DFT results

## hydroxylated wurtzite ZnO(0001), with 5.6 bridging OH per nm², surface Zn atom (bonded to 3 O, and to Cl of the adsorbate; 1.4 Å below the adsorbate-free surface's top heavy atom) beside the adsorbed product of the step O-H* + AlCl3 → O-AlCl2* + HCl, coverage 0.92 per nm²
PBEsol ΔSCF on r2SCAN+rVV10 geometries results
remark: its lab check passed, but had no case like this; the slab has an unscreened polarization field; the slab's own field lowers the top's lines by roughly 0.2 eV against the substrate's; its calibration, in a metal, may not carry over; the product may have lower forms
core-level Zn 2p3/2 binding energy (from the vacuum level of the adsorbate-free surface, calibrated to one measured line): 1024.45 eV

## the reaction CHCH2CCCHCHC* → CHCHCCCHCHC* + H* on Ir(211)
harmonic transition-state theory on RPBE//rev-vdW-DF2 results
log10 of the forward rate constant in s⁻¹ (200 °C): 7.4
log10 of the forward rate constant in s⁻¹ (300 °C): 8.6
log10 of the forward rate constant in s⁻¹ (400 °C): 9.4
log10 of the backward rate constant in s⁻¹ (300 °C, per site at unit coverages): 4.4

## fluorinated monoclinic HfO2(-111) surface (18.3 F/nm²), surface Hf atom (bonded to 4 F and 4 O; 2.3 Å below the adsorbate-free surface's top heavy atom) beside intact adsorbed MoO2Cl2, coverage 0.76 per nm²
r2SCAN ΔSCF on r2SCAN+rVV10 geometries results
remark: its lab check passed, but had no case like this; the surface is metastable, as it has a lower form; its calibration, in a metal, may not carry over; a bond of the surface opens; less sure for a transition metal in a compound
core-level Hf 4f7/2 binding energy (from the vacuum level of the adsorbate-free surface, calibrated to one measured line): 24.90 eV

## gas-phase ligand-exchange reaction AlCl3 + Zn(C2H5)2 → Al(C2H5)Cl2 + Zn(C2H5)Cl
ωB97X-D3(BJ) results
Al-C distance (new bond in the first product): 1.93 Å
Al-C Mayer bond order (new bond in the first product): 1.09
Hirshfeld charge on the Al in the first product: 0.55 e
Zn-Cl distance (new bond in the second product): 2.11 Å
Zn-Cl Mayer bond order (new bond in the second product): 1.02
Hirshfeld charge on the Zn in the second product: 0.50 e

## oxidative addition CuCl(g) + CH3OH(g) → CuH(CH3O)Cl(g)
ωB97M-V//ωB97X-D3(BJ) results
remark: this method missed its lab check on activation energies
activation enthalpy at 298 K (from separated reactants, triplet path): 279.2 kJ/mol

## peroxide defect formed by hole self-trapping (charge state +2) in amorphous In-Ga-Zn-O (In:Ga:Zn = 3:1:1), on atoms within a few Å of an O site at the top of the valence band, originally bonded to Zn at 1.96 Å, In at 1.99 Å, In at 2.23 Å
HSE06 (relaxed in HSE06) results
remark: a learned potential made the glass; not checked against measurements, and a related check on crystals missed; one site in one model
effective correlation energy U: -0.77 eV

## a bilayer of α-In2Se3 (fourfold side down) on α-In2Se3 (fourfold side up) sliding from AcBbA BcCaB to AcBbA CaAbC stacking, at -4% biaxial strain, sites lettered from the bottom, anions in capitals
rev-vdW-DF2 results
remark: not checked against measurements; a layer's own planes slip at some shifts, so it may keep its form only by symmetry; sensitive to the choice of valence shells; a change to the β form may be easier than sliding
sliding barrier: 15.87 meV per unit cell
sliding barrier per area: 1.208 meV/Å²

## Mo5Si3 in I4/mcm, Mo_Si, the 4a Si site
RPBE + defect scattering theory results
remark: not checked against measurements
residual resistivity in the dilute limit (averaged over directions): 51.2 μΩ cm per at.%

## amorphous oxide with a metal composition of In:Ga:Zn = 1:1:2, In atom (bonded to 6 O; 3.39 Å from the defect) at an O vacancy (charge 0; the missing O was bonded to 1 In, 1 Ga and 2 Zn; nearest metals Ga at 1.7 Å, Zn at 1.7 Å, In at 1.8 Å, Zn at 2.3 Å and In at 3.4 Å)
HSE06 on r2SCAN geometries results
remark: such values missed their lab check, which had only other elements; a learned potential made the glass
quadrupole coupling C_Q of ¹¹⁵In: 381 MHz

## IrP2 in P21/c
RPBE//rev-vdW-DF2 results
remark: not checked against measurements
harmonic enthalpy of formation at 298 K (from solid Ir and black phosphorus): -0.723 eV/atom

## reaction RuH* → Ru* + H* on Ru/Si-terminated CsCl-type RuSi(110)
r2SCAN+rVV10//rev-vdW-DF2 results
remark: the same calculation in rev-vdW-DF2 missed its lab check
activation barrier from the adsorbed reactant: 0.35 eV

## P42/nmc-phase Hf0.5Zr0.5O2 (tetragonal), clamped to the polar phase's (001) plane at +1% biaxial strain, in its own lowest orientation, one quasi-random Hf16Zr16O64 cell
r2SCAN+rVV10 results
volume per cation site: 34.02 Å³
mean in-plane stress (positive if tensile): 4.8 GPa

## isolated GaN(110) slab of 16 cation planes built from the B1 (Fm-3m) phase, bare
r2SCAN+rVV10 results
remark: not checked against measurements
surface energy (mean of both faces): 1.18 J/m2
energy relative to the bulk wurtzite (P63mc) phase: 983.9 meV per cation
energy of the crystal that it was cut from relative to the bulk wurtzite (P63mc) phase: 867.8 meV per cation
magnitude of the difference between its faces' vacuum levels: 0.00 eV

## e + Fe(CO)4(NH3) → CO + Fe(CO)3(NH3)+ + 2e (dissociative ionization, gas phase)
ωB97M-V//ωB97X-D3(BJ) results
remark: not checked against measurements; far from the other functionals; the double hybrid and the other functionals disagree; a ground state's spin is unsure
thermochemical threshold energy at 0 K: 7.01 eV

## an isolated pair of neutral Cu and In atoms, lowest electronic state found, head-on collision, by centre-of-mass energy
scalar-relativistic PBE0 results
remark: not checked against measurements
distance of closest approach (at 1 eV): 1.893 Å
distance of closest approach (at 3 eV): 1.786 Å
distance of closest approach (at 10 eV): 1.590 Å
distance of closest approach (at 30 eV): 1.362 Å
distance of closest approach (at 100 eV): 1.102 Å
distance of closest approach (at 300 eV): 0.861 Å

## the Σ3 (77-5)/(-1 -1 11)[1-10] asymmetric tilt grain boundary in fcc Al
LAK + Landauer transport results
remark: the same calculation in r2SCAN missed its lab check
specific resistance: 0.239 fΩ m²
mean electron reflection probability (incident from the (77-5) grain): 23.3 %
mean electron reflection probability (incident from the (-1 -1 11) grain): 26.8 %
Landauer conductance per area: 1.048 ×10¹⁵ S/m²

## methyl-terminated OSG (SiCOH) with Me/Si ≈ 0.33 (Si30C10O55H30 cell), reaction Si-CH3 + HCl → Si-Cl + CH4 of one molecule with one Si-CH3 bond, at one 1.84 Å bond picked as typical, with the attacked Si bonded to 3 O and 1 C, and the leaving C to 3 H and 1 Si at angles of 107°, 113° and 114° to the bond
r2SCAN+rVV10 results
remark: not checked against measurements; the glass is a bond-switching model
energy of the molecule beside the bond before it reacts (relative to the free gas and the empty glass): -0.40 eV

## gas-phase reaction WO2Cl2 + SiH4 → WO2HCl + SiH3Cl
r2SCAN-D4//PBE0-D3(BJ) results
remark: not checked against measurements
reaction enthalpy at 298 K: 51.4 kJ/mol

## WSi2 in I4/mmm, randomly placed B atoms on Si sites, 3.2 per 100 lattice sites, or 5% of the Si sites
r2SCAN on PBEsol geometries results
density of states at the Fermi level: 0.16 states/(eV atom)

## hydroxylated m-ZrO2(-111) slab with 4.5 bridge-bonded OH per nm² of surface, S atom (in C2H5S; bonded to C, and to 2 Zr of the surface) of the adsorbed product of the step OH* + EtSH → SEt* + H2O, coverage 0.75 per nm²
r2SCAN+rVV10 results
remark: the product may have lower forms
bond length S-C: 1.83 Å
shortest bond length S-Zr (to the surface): 2.67 Å
longest bond length S-Zr (to the surface): 2.81 Å
height above the adsorbate-free surface's top heavy atom: 0.6 Å

## TaSi2 in P6222, F_i, most stable site, F taken from F2 gas
RPBE on rescaled r2SCAN geometries results
remark: not checked against measurements
solution energy (without zero-point energy): 1.34 eV
solution energy (with zero-point energy from r2SCAN): 1.39 eV

## gaseous Hf(CH3O)CpCl2
ωB97X-D3(BJ) results
dipole moment: 4.68 D

## amorphous SiO2 film surface with an areal OH density of 4.1/nm², reaction [C4H10O3P]* + Ru(chd)(CO)3 → [C4H10O3P]Ru(chd)(CO)2* + CO (Ru(chd)(CO)3 = tricarbonyl(1,3-cyclohexadiene)ruthenium) at a full inhibitor layer of butylphosphonic acid (bound by BuPO3H2 + OH* → PC4H10O3* + H2O; 3.4 per nm²), 1.45 nm² cell, gas at 10 Pa
transition-state theory on ωB97M-V//r2SCAN+rVV10 results
remark: not checked against measurements; one patch of a glass that a learned potential made; the slab has a lower form; with estimated vibrations
Arrhenius activation energy of desorption of the gaseous product (250 °C): 0.22 eV
log10 of the rate constant of desorption of the gaseous product in s⁻¹ (250 °C): 11.3

## amorphous oxide with a metal composition of In:Ga:Zn = 1:4:1, O atom (bonded to 2 In and 2 Ga; 3.52 Å from the defect) at interstitial H (charge +1; as a hydroxyl; nearest metals Ga at 2.4 Å, Ga at 2.5 Å, Ga at 2.6 Å, Ga at 2.6 Å and In at 2.7 Å)
HSE06 on r2SCAN geometries results
remark: such values missed their lab check; a learned potential made the glass
quadrupole coupling C_Q of ¹⁷O: 2.27 MHz